{"compound": "sapphire (alumina)", "system": "defect pair of an Y-for-Al substitution and a Zn-for-Al substitution, charge 0, spin 1/2, about C1 symmetry, nucleus: Zn with 5 O at 1.90 to 2.24 Å, part of the defect, 2.42 Å from the atom with the most spin", "method": "PBEsol on HSE06 geometries", "eQV_zz/h (⁶⁷Zn) [MHz]": 22.7, "site spin magnetisation (Voronoi-cell integration) [electrons]": 0.043}
{"compound": "wurtzite zinc oxide", "space_group": "P6₃mc, hexagonal", "system": "Mo-for-Zn substitution, charge +3, spin 1/2, about Cs symmetry, nucleus: Zn with 4 O at 1.95 to 2.09 Å, 3.46 Å from the atom with the most spin, mean of 2 alike", "method": "DFT-HSE06", "eQV_zz/h (⁶⁷Zn) [MHz]": 18.7, "η": 0.18, "site spin magnetisation (Voronoi-cell integration) [electrons]": 0.005, "local s-channel spin population (PAW-sphere projection) [electrons]": 0.002, "net p-electron spin within the atom's projector augmented-wave sphere [electrons]": 0.002, "d-projected spin magnetization within the atom's PAW sphere [electrons]": 0.001}
{"compound": "β-gallium oxide", "system": "defect pair of a Zn-for-Ga substitution and an O vacancy, charge 0, spin 1/2, on the O site with 3 Ga at a mean 1.91 Å and the Ga site with 6 O at a mean 2.00 Å, about C1 symmetry, nucleus: Zn with 5 O at 1.96 to 2.16 Å, part of the defect, 3.38 Å from the atom with the most spin", "method": "PBEsol on HSE06 geometries", "remark": "this charge is never the stable one", "eQV_zz/h (⁶⁷Zn) [MHz]": 29.2, "site spin magnetisation (Voronoi-cell integration) [electrons]": 0.056}
{"compound": "InGaZnO4", "space_group": "P2/m", "system": "N on O's site next to N on O's site, Ga and Zn ordered in rows, charge +2, spin 1, on the O site with 2 Ga and 2 Zn at a mean 1.99 Å and the O site with 3 In and 1 Zn at a mean 2.12 Å, about C1 symmetry, nucleus: Zn with 3 O at 1.96 to 2.00 Å and 1 N at 2.08 Å, 2.83 Å from the atom with the most spin", "method": "PBEsol on HSE06 geometries", "remark": "the ground state is unsure", "eQV_zz/h (⁶⁷Zn) [MHz]": 14.2, "site spin magnetisation (Voronoi-cell integration) [electrons]": 0.064}
{"compound": "bixbyite yttrium oxide", "system": "Zn-for-Y substitution, charge +1, spin 1, on the Y site with 6 O at a mean 2.28 Å, about C2 symmetry, nucleus: Zn with 4 O at 2.00 to 2.17 Å, part of the defect, 2.8 Å from the atom with the most spin", "method": "DFT-HSE06", "remark": "a lower, rearranged state exists", "eQV_zz/h (⁶⁷Zn) [MHz]": -9.85, "η": 0.53, "site spin magnetisation (Voronoi-cell integration) [electrons]": -0.005, "local s-channel spin population (PAW-sphere projection) [electrons]": -0.006, "net p-electron spin within the atom's projector augmented-wave sphere [electrons]": -0.007, "d-projected spin magnetization within the atom's PAW sphere [electrons]": 0.013}